Formula, Symmetry, System, Method, Remark, Result
Ca3Al2Si3O12, Ia-3d, "Mg on Al's site, in the growth that favours it most", r2SCAN with HSE06 band edges, further charges may be stable, "E_f(q = +1, E_F = E_VBM) 1.87 eV; E_f(q = 0, E_F = E_VBM) 1.57 eV; E_f(q = -1, E_F = E_VBM) 3.02 eV"
wollastonite (CaSiO₃), #2, "Er_Ca, 2i site at (0.03, 0.25, 0.01), under the growth conditions most favorable for the defect", r2SCAN with HSE06 band edges, -, "E_f(q = +1, E_F = E_VBM) -4.08 eV; E_f(q = -1, E_F = E_VBM) 8.10 eV"
CdI2-type HfS₂, -, "Al_Hf, at the chemical potential limit most favorable to the defect", r2SCAN+rVV10 with HSE06 band edges, further charges may be stable, "E_f(q = +1, E_F = E_VBM) 1.54 eV; E_f(q = 0, E_F = E_VBM) 1.54 eV; E_f(q = -1, E_F = E_VBM) 1.72 eV"
Al₄BaO₇, #31, "Mg_Al, Wyckoff position 4b at (0.25, 0.18, 0.47), most favourable chemical potential limit for the defect", r2SCAN with HSE06 band edges, -, "E_f(q = +1, E_F = E_VBM) 1.55 eV; E_f(q = 0, E_F = E_VBM) 2.50 eV; E_f(q = -1, E_F = E_VBM) 3.79 eV"
Cd₄Te₃Se, #160, "Seᵢ, at the chemical potential limit most favorable to the defect", r2SCAN+rVV10 with HSE06 band edges, further charges may be stable, "E_f(q = 0, E_F = E_VBM) 1.41 eV; E_f(q = -1, E_F = E_VBM) 3.24 eV; E_f(q = -2, E_F = E_VBM) 4.43 eV"
B-Ta₂O₅, -, "Pᵢ, at the chemical potential limit most favorable to the defect", r2SCAN with HSE06 band edges, further charges may be stable, "E_f(q = +5, E_F = E_VBM) -13.37 eV; E_f(q = +3, E_F = E_VBM) -7.41 eV; E_f(q = +1, E_F = E_VBM) 1.08 eV; E_f(q = 0, E_F = E_VBM) 5.00 eV; E_f(q = -1, E_F = E_VBM) 8.36 eV; E_f(q = -3, E_F = E_VBM) 17.46 eV"
LaRhO3, Pnma, "F on O's site, site 8d at 0.2 0.55 0.7, in the growth that favours it most", r2SCAN with HSE06 band edges, further charges may be stable, "E_f(q = +1, E_F = E_VBM) 0.15 eV; E_f(q = 0, E_F = E_VBM) 1.73 eV"
Mg₂SeS, #166, "N_Se, at the chemical potential limit most favorable to the defect", r2SCAN with HSE06 band edges, further charges may be stable, "E_f(q = 0, E_F = E_VBM) 2.23 eV; E_f(q = -1, E_F = E_VBM) 2.37 eV"
ZnGeO₃ ilmenite, -, "Zn_Ge, at the chemical potential limit most favorable to the defect", r2SCAN with HSE06 band edges, -, "E_f(q = -1, E_F = E_VBM) 5.05 eV; E_f(q = -2, E_F = E_VBM) 7.30 eV"
BaCl2·H2O, Pnma, "Cl vacancy, site 4c at 0.4 0.25 0.38, in the growth that favours it most", r2SCAN with HSE06 band edges, -, "E_f(q = +1, E_F = E_VBM) -2.12 eV; E_f(q = 0, E_F = E_VBM) 3.07 eV; E_f(q = -1, E_F = E_VBM) 9.01 eV"
Zn2TeSe, P-4m2, "F on Se's site, in the growth that favours it most", r2SCAN+rVV10 with HSE06 band edges, -, "E_f(q = +1, E_F = E_VBM) 0.34 eV; E_f(q = 0, E_F = E_VBM) 2.22 eV; E_f(q = -1, E_F = E_VBM) 3.12 eV"
In₄As₃P, #215, "P_As, at the chemical potential limit most favorable to the defect", r2SCAN+rVV10 with HSE06 band edges, -, "E_f(q = 0, E_F = E_VBM) -0.01 eV"